r2SCAN run on Sn on In's site with added H near the interface of amorphous HfO2 on amorphous In3GaZn2O8, 1.5 Å into the amorphous In3GaZn2O8 from interface 1 (remark: one site in one model; not checked against measurements) finished: passivation reaction energy (negative if exothermic) exchanging atoms with H2 molecules (Fermi level at mid-gap of amorphous In3GaZn2O8) = -1.29 eV
HISS run on an O vacancy with added 2 H near the interface of amorphous Al2O3 on bixbyite In2O3(001), 7.3 Å into the bixbyite In2O3 from interface 1 (remark: one site in one model; the passivant doesn't stay bonded at the defect; an unsure charge correction; not checked against measurements) finished: passivation reaction energy (negative if exothermic) exchanging atoms with H2 molecules (Fermi level at mid-gap of bixbyite In2O3) = -2.66 eV
HISS run on O vacancy with added 2 H near the interface of SiO2 on the polar faces of 4H-SiC, 0.9 Å deep in amorphous SiO₂ measured from interface 1, SiO₂ on the (0001) Si face of 4H-SiC (remark: one site in one model; not checked against measurements) finished: passivation reaction energy (negative if exothermic) exchanging atoms with H2 molecules (Fermi level at mid-gap of 4H-SiC) = -0.33 eV
r2SCAN run on Sn on In's site with added H near the interface of amorphous Al2O3 on amorphous In3GaZn2O8, 2.4 Å into the amorphous In3GaZn2O8 from interface 1 (remark: one site in one model; not checked against measurements) finished: passivation reaction energy (negative if exothermic) exchanging atoms with H2 molecules (Fermi level at mid-gap of amorphous In3GaZn2O8) = -1.50 eV
HSE06 run on defect complex of W_Ga and H near the interface of amorphous Al₂O₃ on amorphous InGa₃Zn₂O₈, a-InGa₃Zn₂O₈ side of interface 1, d = 0.6 Å (remark: one site in one model; includes a wider rearrangement of the stack; the passivant doesn't stay bonded at the defect; an unsure charge correction; not checked against measurements) finished: passivation reaction energy (negative if exothermic) exchanging atoms with H2 molecules (Fermi level at mid-gap of amorphous InGa3Zn2O8) = -3.56 eV
r2SCAN run on O dangling bond (backed by one Si) with added H near the interface of SiO2 on Si(001) (model 3), a-SiO₂ side of interface 1, d = 5.4 Å (remark: one site in one model; a lower structure may be missing; the same calculation in HSE06 missed its lab check) finished: passivation reaction energy (negative if exothermic) exchanging atoms with H2 molecules (Fermi level at mid-gap of Si) = -2.28 eV
r2SCAN run on V_O with added H near the a-Al₂O₃/a-InGaZnO₄ interface, a-Al₂O₃ side of interface 1, d = 2.0 Å (remark: one site in one model; a lower structure may be missing; the passivant doesn't stay bonded at the defect; includes a wider rearrangement of the stack; its depth differs with its charge; not checked against measurements) finished: passivation reaction energy (negative if exothermic) exchanging atoms with H2 molecules (Fermi level at mid-gap of amorphous InGaZnO4) = -2.75 eV
HISS run on defect complex of N_O and H near the interface of amorphous Al₂O₃ on amorphous InGaZn₄O₇, a-InGaZn₄O₇ side of interface 1, d = 6.4 Å (remark: one site in one model; includes a wider rearrangement of the stack; its depth differs with its charge; not checked against measurements) finished: passivation reaction energy (negative if exothermic) exchanging atoms with H2 molecules (Fermi level at mid-gap of amorphous InGaZn4O7) = -1.81 eV